Q: What does GGA-PBEsol give for Ba₂SrY (Pmmm, No. 47)?
A: The calculated density is 4.092 g/cm³, the mean nearest-neighbor separation is 3.901 Å, the cell parameter a is 4.474 Å, the b is 6.392 Å, the cell length c is 6.402 Å and the avg. NN distance at the Y site (8 neighbors) is 3.903 Å.

Task: estimate the GGA-PBEsol result for Mg₂AsH (R-3m, No. 166).
Answer: formation energy from the elements -0.23 eV per atom

Task: estimate the PET-MAD-S 1.6 (machine-learned potential) result for RuGe₂ (C2/m, No. 12).
Answer: bulk modulus B_0 137 GPa

Q: What does GGA-PBEsol give for Ga2PAs (C2/m)?
A: The formation energy from the elements is -0.23 eV per atom.

Task: estimate the GGA-PBEsol result for ordered Sn₀.₀₆₂₅Ge₀.₇₅Si₀.₁₈₇₅ (P3m1, No. 156) (+3% biaxial strain in the (0001) plane, other dimensions held).
Answer: lowest optical-branch frequency at the BZ center (negative for an imaginary mode) 31.50 1/cm

Task: estimate the optB88-vdW result for TiMoNiAl (F-43m, No. 216).
Answer: bulk modulus B_0 163 GPa

Q: What does optB88-vdW give for La2RuGe (Amm2)?
A: The atomic volume is 25.2 Å³ per atom.

Task: estimate the GGA-PBEsol result for La₃AlO (Pm-3m, No. 221) (+2.25% shear strain between [110] and [001]).
Answer: electron-phonon coupling strength λ 0.309 and mean free path of electrons at 300 K 8.150 nm

Task: estimate the rMS-RPBEl result for RbNa₂Sc₃S₆ (Cm, No. 8).
Answer: formation energy from the elements -1.69 eV per atom

Task: estimate the HSE result for CdInGaSe₂Te₂ (C2, No. 5).
Answer: atomic volume 31.6 Å³ per atom

Q: What does MACE-MPA-0 (machine-learned potential) give for TaFeIrZn (F-43m, No. 216)?
A: The bulk modulus B_0 is 223 GPa.

Task: estimate the GGA-PBEsol result for NaMgLaAg (F-43m, No. 216).
Answer: Debye temperature Θ_D from the average sound velocity 164.6 K

Task: estimate the PET-OMAD-S (machine-learned potential) result for NbTa2VC2 (Pm).
Answer: formation energy from the elements -0.57 eV per atom

Task: estimate the r²SCAN result for SrMgAg2Zn2 (P-3m1).
Answer: formation energy from the elements -0.23 eV per atom

Q: What does r²SCAN give for Rb4HICl2 (Cmmm)?
A: The highest Γ-point phonon frequency of the simulation cell is 508.6 1/cm.

Task: estimate the r²SCAN result for VAlC₂ (P3m1, No. 156).
Answer: ρ(300 K) 36.6 uOhm cm

Q: What does HSE give for CaZrF₆ (calcium hexafluorozirconate) (C2/m, No. 12)?
A: The calculated direct gap E_g,dir is 9.318 eV.

Task: estimate the CAM-B3LYP result for Al₄NP₂As (P-4m2, No. 115) (on the lattice of Ga4NP2As).
Answer: calculated E_g 4.45 eV

Task: estimate the GGA-PBEsol result for Hf₂TiZr₆Ag₃ (Cmmm, No. 65).
Answer: atomic volume 20.2 Å³ per atom

Q: What does GGA-PBEsol give for Ta3MoC4 (Pmmm)?
A: The density of states within about 0.2 eV of the Fermi energy is 0.390 states/eV per atom, the shear modulus (VRH average) is 217.3 GPa, the isotropic Young's modulus in the Voigt–Reuss–Hill (VRH) scheme is 539.0 GPa, the Poisson's ratio ν_H in the Hill approximation is 0.240, the longitudinal wave velocity of the polycrystalline aggregate is 6.924 km s⁻¹ and the polycrystalline shear wave velocity is 4.049 km s⁻¹.

Task: estimate the HSE result for InNbO4 (F-43m).
Answer: formation energy from the elements -2.24 eV per atom

Task: estimate the HSE result for LuAuSSe (R-3m, No. 166).
Answer: calculated E_g 1.64 eV

Task: estimate the PET-OMat-S (machine-learned potential) result for Na2MnI5Br (I4mm).
Answer: lowest optical-branch frequency at the BZ center (negative for an imaginary mode) -27.11 1/cm

Task: estimate the GGA-PBEsol result for In4Sb3P (Cm).
Answer: atomic volume 32.1 Å³ per atom